Formula & Symmetry & Case & Theory & Remark & Result \\
\hline
PdNi$_3$GeSi$_3$ & Pm & -1.5% biaxial strain parallel to (100) & GGA-PBE & doubtful & E$_{strained}$ − E$_{unstrained}$ 4.247 meV atom⁻¹ \\
ordered Ta$_{0.5}$Nb$_{0.5}$O$_2$ & Cmmm & - & GGA-PBEsol & - & average volume per atom 11.7 Å³ per atom \\